{"compound": "wurtzite GaN", "space_group": "P63mc", "system": "Cd on Ga's site next to In on Ga's site, charge +1, spin 1, about C1 symmetry, nucleus: Ga with 4 N at 1.93 to 1.95 Å, 5.19 Å from the atom with the most spin", "method": "HSE06", "remark": "the isotropic part lacks core polarization", "smallest-magnitude principal value of the ⁶⁹Ga hyperfine tensor [MHz]": -42.7, "⁶⁹Ga A-tensor eigenvalue of intermediate magnitude [MHz]": -45.2, "largest-magnitude principal value of the ⁶⁹Ga hyperfine tensor [MHz]": -45.9}
{"compound": "zinc blende gallium arsenide", "system": "complex formed by a N atom occupying an As lattice site and a S atom occupying an As lattice site, charge 0, spin 1/2, about Cs symmetry, nucleus: Ga with 4 As at 2.45 to 2.47 Å, 4.36 Å from the atom with the most spin, mean of 2 alike", "method": "HSE06", "remark": "this charge is never the stable one; probably depends on the cell's size; the isotropic part lacks core polarization", "smallest-magnitude principal value of the ⁶⁹Ga hyperfine tensor [MHz]": 85.7, "⁶⁹Ga A-tensor eigenvalue of intermediate magnitude [MHz]": 87.3, "largest-magnitude principal value of the ⁶⁹Ga hyperfine tensor [MHz]": 94.8}
{"compound": "β-gallium(III) oxide", "space_group": "C2/m", "system": "complex formed by a Ca atom occupying a Ga lattice site and a Li atom occupying a Ga lattice site, charge -2, spin 1/2, on the Ga site with 4 O at a mean 1.84 Å and the Ga site with 6 O at a mean 2.00 Å, about C1 symmetry, nucleus: Ga with 4 O at 1.78 to 1.89 Å, 3.01 Å from the atom with the most spin", "method": "HSE06", "remark": "the isotropic part lacks core polarization", "smallest-magnitude principal value of the ⁶⁹Ga hyperfine tensor [MHz]": -6.33, "⁶⁹Ga A-tensor eigenvalue of intermediate magnitude [MHz]": -7.95, "largest-magnitude principal value of the ⁶⁹Ga hyperfine tensor [MHz]": -7.98}